Simulation summary

Cu1 Ru1 Zr4 (Cmmm, orthorhombic), -0.5% (100) biaxial strain; r2SCAN; longest distance from Zr to its first shell of neighbours: 3.280 Å; strain normal to the (100) plane: 0.500 %
ZrNi5 (Cmmm), -0.8% uniaxial strain along [010]; r2SCAN; longest distance from Zr to its first shell of neighbours: 2.626 Å; mean transverse strain: 0.322 %
zirconium orthogermanate (ZrGeO4) (Cmmm, orthorhombic), +1.5% (001) biaxial strain; r2SCAN; longest distance from Zr to its first shell of neighbours: 2.156 Å; strain normal to the (001) plane: -0.937 %
Hf1 Mg2 N4 Zr1 (P2/m, monoclinic), +3.6% (010) biaxial strain; r2SCAN; longest distance from Zr to its first shell of neighbours: 2.274 Å; strain normal to the (010) plane: -1.118 %
Pb2HfZrO6 (P1), at 3 GPa; PBEsol; longest distance from Zr to its first shell of neighbours: 2.197 Å; change in volume: -2.622 %
S1 Se2 Te1 Zr2 (Cm, monoclinic), uniaxial strain ∥ [010]: -1.5%; r²SCAN+D3(BJ); longest distance from Zr to its first shell of neighbours: 2.901 Å; mean transverse strain: 0.257 %
S6 Te2 Zr1 (C2/m, monoclinic), -1% (001) biaxial strain; r²SCAN+D3(BJ); longest distance from Zr to its first shell of neighbours: 2.581 Å; strain normal to the (001) plane: 0.454 %
Ga4 Hf1 Pt2 Zr1 (Amm2, orthorhombic), at 16 GPa; r2SCAN; longest distance from Zr to its first shell of neighbours: 3.457 Å; change in volume: -8.066 %
Hf2 Ir6 Pt3 Zr1 (C2/m, monoclinic), -0.75% (001) biaxial strain; r2SCAN; longest distance from Zr to its first shell of neighbours: 2.825 Å; strain normal to the (001) plane: 0.396 %
monoclinic ZrO2 (P21/c), -3.6% uniaxial strain along [010]; r2SCAN; longest distance from Zr to its first shell of neighbours: 2.286 Å; mean transverse strain: 1.414 %
Se5 Zr1 (Cmcm, orthorhombic); r²SCAN+D3(BJ); longest distance from Zr to its first shell of neighbours: 2.769 Å